rhombohedral ZrWTi3C5 [R3m], neutral antisite W on the Zr sublattice, 40-atom cell | r²SCAN | mean outward shift of the defect site's first shell of neighbours: -0.082 Å | largest shift of a host atom: 0.083 Å
tetragonal Ca5Ag4Zn(101) [P4/mmm], 3.6 Å film | GGA-PBEsol | density of states within about 0.2 eV of the Fermi level: 0.678 states/eV per atom
monoclinic Be2HgZnTe4 [Cm] | HSE | calculated band gap: 1.49 eV
orthorhombic BaBi2O6 [Fddd] | GGA-PBEsol | lowest optical phonon at the zone centre (negative if imaginary): 43.66 cm⁻¹
orthorhombic CuTiGe [Pnma] | r²SCAN | lattice constant a: 6.265 Å | lattice constant b: 3.798 Å | lattice constant c: 7.247 Å
monoclinic Sc4FeTe(010) [C2/c], 12.1 Å film | HSE | calculated band gap: 0.00 eV
Ti2Sn [P63/mmc], Hf substituting for Ti (14-fold site), 1 in 24 | r²SCAN | lattice constant a: 4.740 Å | lattice constant c: 5.633 Å | mean distance from the doped site to its 14 nearest neighbours: 3.057 Å | change in volume per atom: 0.703 %
tetragonal Ti3FeIr2(110) [P4/mmm], 4.1 Å film | HSE | net moment: 0.31 μB/atom
IrPt2 [P-3m1], (10-10) surface, 12.0 Å film | MS0 | density of states within about 0.2 eV of the Fermi level: 1.476 states/eV per atom
Sc2Te3 [P-1], neutral Te vacancy (site 3 of 6), 40-atom cell | HSE | calculated widest gap near the Fermi level: 1.078 eV | calculated gap between filled and empty levels: 0.000 eV
orthorhombic Ag2La4HgSn [Pmmm] | HSE | volume: 29.3 Å³/atom
orthorhombic Ac4Cu2Ag2O4SeS3 [Fmm2] | GGA-PBEsol | energy of formation: -2.04 eV/atom
orthorhombic Mn2CoAl2B2 [Cmmm], Fe substitutional on Co, 1 in 5 | GGA-PBEsol | density of states within about 0.4 eV of the Fermi level: 0.544 states/eV per atom | spin polarisation near the Fermi level: 13.48 % | net spin moment of the cell: 3.786 μB | largest spin moment on one atom: 0.348 μB
rhombohedral Pb2CdSnTe4(11-20) [R3m], 4.5 Å film | HISS | ionization energy: 5.49 eV
ZnHf2O5 [Cmcm] | MACE-MPA-0 (machine-learned potential) | elastic Debye temperature: 364.8 K
CdClI, Br substitutional on Cl in a sheet, 1 in 12 | GGA-PBEsol | ionization energy: 6.39 eV
tetragonal MgPd2In [P4/mmm] | r²SCAN | bulk modulus: 123 GPa
trigonal ordered W0.5Mo0.5Ru3 [P-3m1] | PET-OMAD-S (machine-learned potential) | shear modulus (Hill average): 140.8 GPa | Young's modulus (Hill average): 365.9 GPa | elastic constant C11: 491.1 GPa | elastic constant C12: 221.4 GPa | elastic constant C13: 184.1 GPa | elastic constant C33: 572.4 GPa
LaNi4Si2 [I4/mcm], (101) surface, 10.3 Å film | r²SCAN | work function: 3.32 eV
TiNiAl2 [P4/mmm], (110) surface, 6.0 Å film | HSE | calculated band gap: 0.00 eV
tetragonal Sr3Co2O4Cl2(101) [I4/mmm], 11.4 Å film | r²SCAN | work function: 3.89 eV
orthorhombic SrPdSi3 [Fmm2] | GGA-PBEsol | volume: 18.2 Å³/atom
tetragonal TaMoN(110) [P4/nmm], 4.3 Å film | r2SCAN+SOC | work function: 3.80 eV
trigonal PdNi3In6(11-20) [P3m1], 8.8 Å film | GGA-PBEsol (remark: doubtful) | density of states within about 0.2 eV of the Fermi level: 0.449 states/eV per atom